Task: estimate the r²SCAN+rVV10 on rescaled r²SCAN geometries result for a boron interstitial (B_i) in cubic tantalum (Ta) [#229] (B2H6/H2 atmosphere at 1 bar per gas, in the absence of compound formation) (remark: the same calculation in r2SCAN missed its lab check on heats of solution; beyond the dilute limit, so only a formal value).
Answer: log10 of the boron solubility (atoms per host atom) at 100 °C 8.4, log10 of the boron solubility (atoms per host atom) at 400 °C 7.1 and log10 of the boron solubility (atoms per host atom) at 800 °C 6.6

Q: What does RPBE on rescaled r²SCAN geometries give for the bound vacancy–boron pair in cubic gold (Au) [#225] (exposed to B2H6 and H2 at 1 bar each, equilibrium vacancy population, compound formation suppressed) (remark: not checked against measurements)?
A: The log10 of the boron solubility (atoms per host atom) at 100 °C is -19.0, the log10 of the boron solubility (atoms per host atom) at 400 °C is -7.8 and the log10 of the boron solubility (atoms per host atom) at 800 °C is -2.5.